Computed values

ScInN2 [I41/amd] by PET-MAD-S 1.6+D3(BJ) (machine-learned potential) => Voigt–Reuss–Hill shear modulus 123.7 GPa, Hill Young's modulus E_H 307.8 GPa, ΔE relative to R-3m 22.66 meV atom⁻¹, Hill-averaged Poisson ratio 0.244, polycrystalline longitudinal sound velocity 7.438 km/s, polycrystalline shear wave velocity 4.329 km/s
Hf2TiC2N [P-3m1] by MACE-MPA-0 (machine-learned potential) => Voigt–Reuss–Hill shear modulus 181.7 GPa, Hill Young's modulus E_H 437.9 GPa, elastic stiffness c11 498.0 GPa, elastic stiffness c12 137.7 GPa, elastic stiffness c13 123.8 GPa, elastic stiffness c33 462.9 GPa